Calculated properties

CdSb2S3I2 (C2/m) by r2SCAN+D4 -> density ρ 4.89 g/cc, energy relative to competing phases 36 meV atom⁻¹
tetragonal CdRb2F4 (I4/mmm) by r2SCAN+rVV10 -> density ρ 4.50 g/cc, energy relative to competing phases 1 meV atom⁻¹, atomisation energy per atom 3.73 eV atom⁻¹
tetragonal ordered Na0.5Li0.5Cl (P4/mmm) by r2SCAN+rVV10 -> density ρ 2.17 g/cc, energy relative to competing phases 35 meV atom⁻¹, atomisation energy per atom 3.45 eV atom⁻¹
hexagonal BeZrSi (P6_3/mmc) by r2SCAN+rVV10 -> density ρ 4.91 g/cc, energy relative to competing phases -104 meV atom⁻¹, atomisation energy per atom 5.69 eV atom⁻¹, total DOS at the Fermi energy 0.14 per eV per atom [measured: density 4.95 g/cm³ (filled NiAs type, X-ray diffraction)]
hexagonal Ag3Yb3Ge2As (P-62m) by r²SCAN -> density ρ 9.46 g/cc, atomisation energy per atom 3.48 eV atom⁻¹, total DOS at the Fermi energy 1.695 per eV per atom
monoclinic Zr2Se3 (C2/c) by r²SCAN -> density ρ 6.02 g/cc, energy relative to competing phases 49 meV atom⁻¹, atomisation energy per atom 5.33 eV atom⁻¹, total DOS at the Fermi energy 0.45 per eV per atom
trigonal K2Ga2O7B2 (P321) by r2SCAN+rVV10 -> density ρ 3.21 g/cc, energy relative to competing phases 3 meV atom⁻¹, atomisation energy per atom 5.47 eV atom⁻¹
monoclinic Au3PtCs4 (C2/m) by r2SCAN+rVV10 -> density ρ 7.30 g/cc, energy relative to competing phases 15 meV atom⁻¹, atomisation energy per atom 2.86 eV atom⁻¹, total DOS at the Fermi energy 0.37 per eV per atom